| crystal | symmetry | system | observed | method | remark | result |
|---|---|---|---|---|---|---|
| Hf₅GaSn₃ | P6₃/mcm, no. 193 | - | - | PET-OMat-S (machine-learned potential) | - | formation energy -0.48 eV/atom |
| Nb₂O₅ | Pmmn, no. 59 | +1% [001] uniaxial strain | - | PBEsol | - | lowest optical phonon at the zone centre (negative if imaginary) 38.38 cm⁻¹ |
| MgHgO₂ | P3m1, no. 156 | - | - | MACE-MPA-0 (machine-learned potential) | without LO-TO splitting | highest zone-center phonon frequency 536 cm-1 |
| Sn₂ZrTiO₆ | Pmm2, no. 25 | -1.5% [010] uniaxial strain | - | r²SCAN | - | longest distance from O to its first shell of neighbours 2.105 Å; mean transverse strain 0.739 % |
| AlIn2GaO6 | R3 | - | - | PBEsol | - | mean electron effective mass 0.24 m_e |
| HfVSiGe | Pmm2, no. 25 | - | - | PET-OMat-S (machine-learned potential) | - | formation energy -0.26 eV/atom |
| KLaHf₂O₆ | Fm3̄m, no. 225 | - | - | PBE | - | bulk modulus 169 GPa |
| Pt2In3Ga | P-4m2 | +1% uniaxial strain along [100] | - | MACE-MPA-0 (machine-learned potential) | - | energy relative to the unstrained cell 0.479 meV/atom; uniaxial stress, positive in tension 0.724 GPa |
| wurtzite AlP | - | +2% [112̄0] uniaxial strain | unstrained AlP (zincblende, F-43m): smallest direct gap = 3.63 eV (4 K, optical) | LDA (VWN) | - | theoretical smallest direct gap 2.066 eV |
| Zr4TiN5 | C2/m | +1.5% biaxial strain in the (001) plane | - | PBEsol | - | density of states within about 0.2 eV of the Fermi level 0.386 states/eV per atom |
| Pb₂FeNbO₆ | Pmm2, no. 25 | AFM, alternating (010) planes | - | PBEsol | - | volume 12.6 Å³/atom |
| Zr3C | R-3c | on the lattice of Zr3O | - | PBE | - | density of states at the Fermi level 0.871 states/eV per atom |
| BiVAl₂O₆ | R3, no. 146 | - | - | PET-OMat-S (machine-learned potential) | without LO-TO splitting | highest zone-center phonon frequency 681 cm-1 |
| SrAl₂ZrO₆ | I4̄2m, no. 121 | - | - | LAK | - | hole mass (harmonic mean over directions) 1.034 m_e |
| Ga₅AlN₃Sb₃ | Pm, no. 6 | - | - | r²SCAN | doubtful: it includes the strain energy of another functional's geometry | formation energy -0.15 eV/atom |
| Li₃Fe₃PtO₈ | R3̄m, no. 166 | - | - | PBEsol | not the ground state | spin polarisation near the Fermi level -9.80 %; largest spin moment on one atom 3.721 μB |
| CdPb₂CuO₄ | Pmm2, no. 25 | pressurized to 6 GPa | - | PBE+D3(BJ) | - | net magnetic moment 0.10 μB/atom |
| BaCaSn₂O₆ | P4/mmm, no. 123 | - | - | rigid-ion Morse (force field) | - | volume 13.5 Å³/atom |
| BaAlSiH | P3m1, no. 156 | (0001)-plane biaxial strain: -0.8% | - | PBE | without LO-TO splitting | highest zone-center phonon frequency 1260 cm-1 |
| TiSiC2 | P3m1 | - | - | PBEsol | doubtful | mean electron effective mass 0.82 m_e |
| WP | P-6m2 | - | - | PBEsol | - | density of states within about 0.2 eV of the Fermi level 0.377 states/eV per atom; mean Fermi velocity 6.889 10⁵ m/s; shear modulus (Hill average) 152.8 GPa; Young's modulus (Hill average) 383.2 GPa; elastic constant C11 394.8 GPa; elastic constant C12 145.1 GPa |
| tetragonal BiOCl | - | pressurized to 4 GPa | BiOCl (P4/nmm) at ambient pressure: smallest direct gap = 3.5 eV (298 K, optical absorption) | GW (G₀W₀@PBEsol) | - | theoretical smallest direct gap 3.790 eV |
| In₂SiGeO₇ | Cm, no. 8 | lattice parameters set to Y₂SiGeO₇ values | - | mBJ | - | mean electron effective mass 0.38 m_e |
| Ca₃VO₄ | Pm3̄m, no. 221 | - | - | r²SCAN | doubtful | mean electron effective mass 1.73 m_e |